formula & space group & case & theory & result \\
\hline
Ba5Sb3 & P63/mcm & (0001) surface, ending in half a plane of Ba over Ba3Sb3, from the bulk band edges & HSE06 & ionization potential 2.00 eV \\
niobium trisulfide-I & - & (10$\bar{2}$)-oriented surface, outermost layer S, subsurface a half layer of S and S & r2SCAN+rVV10 & mean in-plane tensile surface stress 0.5 N/m \\
monoclinic HfO2 & P21/c & Ba on Hf's site next to Sn on Hf's site & r2SCAN & lowest calculated energy vs. the NN pair (charge -2, separation 4.54 Å) 0.33 eV \\
wurtzite GaN & P63mc & Co on Ga's site & HSE06 & E(1+/0) - E$_{VBM}$ 0.10 eV; E$_{CBM}$ - E(1+/0) 3.09 eV; E(0/1-) - E$_{VBM}$ 1.46 eV; E$_{CBM}$ - E(0/1-) 1.74 eV \\
stannite Cu2HgGeTe4 & I-42m & (112) surface, ending in 2 Te over Te & r2SCAN+rVV10 & vacuum work function 5.63 eV \\
C2AS & P2$_1$ & (001)-oriented surface, outermost layer O, subsurface CaSiO, from the bulk band edges & r2SCAN & ionization potential 7.19 eV \\
Y3Co3Al & Cmcm & (100) surface, ending in Y3Co3Al over Y3Co3Al & r2SCAN & Δz of surface Y (positive away from the slab center) 0.03 Å; Δz of surface Al (positive away from the slab center) -0.01 Å \\
Ti$_2$Ba$_3$S$_7$ & I4/mmm & (110)-oriented surface, outermost layer a half layer of S, subsurface Ba$_3$Ti$_2$S$_3$, from the bulk band edges & HSE06 & EA 5.28 eV \\